First-principles data

Calculations on SrMg2PAs in P3m1, #156 (on the lattice of CaMg2PAs) with rSCAN yield a theoretical band gap Eg of 1.58 eV. Calculations on ordered In0.75Al0.25Sb in Pm, #6 (on the lattice of Ga3AlSb4) with HSE06 yield a theoretical band gap Eg of 1.17 eV. With HSE06+D3(BJ), we obtain for Ti2SSeTe2 in P3m1, #156 a theoretical band gap Eg of 0.00 eV. With HSE06, we obtain for MoNi3 in Pmmn, #59 a theoretical band gap Eg of 0.00 eV. Calculations on ZrCl4 in I-42m, #121 (at 8 GPa) with AK13 yield a theoretical band gap Eg of 4.35 eV. With HLE16, we obtain for Cs4TlBr5 in I4, #79 a theoretical band gap Eg of 5.39 eV. Calculations on K2PbHfTe4 in P2/m, #10 (at 1 GPa) with DD-PBE0 yield a theoretical band gap Eg of 0.81 eV. With HSE06, we obtain for CaReF6 in R-3m, #166 (on the lattice of SrReF6) a theoretical band gap Eg of 4.11 eV. Calculations on MgSnPAs in I2_12_12_1, #24 with HSE06 yield a theoretical band gap Eg of 1.69 eV. With HSE06, we obtain for Mg3Pb2HgS6 in P3m1, #156 a theoretical band gap Eg of 2.13 eV. Calculations on Cs2Cu2TeSe in Pm, #6 with DD-PBE0 yield a theoretical band gap Eg of 3.30 eV. With HSE06, we obtain for SrInFeF6 in P3m1, #156 a theoretical band gap Eg of 2.24 eV. With WC, we obtain for Sr3GaO in Pm-3m a theoretical band gap Eg of 0.00 eV. With WC, we obtain for NaSbSe2 in R-3m, #166 (on the lattice of NaGdSe2) a theoretical band gap Eg of 0.50 eV. In the lab, unstrained NaSbSe2 (Fm-3m) shows a band gap of 1.3 eV (298 K, approximate). With r2SCAN, we obtain for L12 FePd3 in Pm-3m (+4.5% biaxial strain in the (110) plane) a theoretical band gap Eg of 0.00 eV. When unstrained FePd3 (Pm-3m) is measured, the band gap is 0 eV (a metal, no gap). With optB86b-vdW, we obtain for Au4Al2Sn3BiSb2 in I-42m, #121 (on the lattice of Au4In2Sn3BiSb2) a theoretical band gap Eg of 0.00 eV. With LDA, we obtain for RbC2O2 in C2/m (on the lattice of CsC2O2) a theoretical band gap Eg of 2.69 eV. Calculations on In3AlAs2Bi2 in Fmm2, #42 with MGGAC yield a theoretical band gap Eg of 0.16 eV. Calculations on BSe in R3m, #160 with evGW@r²SCAN yield a theoretical band gap Eg of 3.16 eV. With PBEsol, we obtain for Ti3ZnB4 in Pmmm, #47 a theoretical band gap Eg of 0.00 eV. With HSE06, we obtain for WSn3S6Te2 in P3m1, #156 (on the lattice of WMo3S6Te2) a theoretical band gap Eg of 0.00 eV. Calculations on TiV2CN2 in P-3m1, #164 with HSEsol yield a theoretical band gap Eg of 0.00 eV. With PBEsol, we obtain for AlVGe in P4/nmm, #129 a theoretical band gap Eg of 0.00 eV. Calculations on Mg3ZnO4 in Cmmm (+2% biaxial strain in the (001) plane) with B3LYP yield a theoretical band gap Eg of 5.40 eV.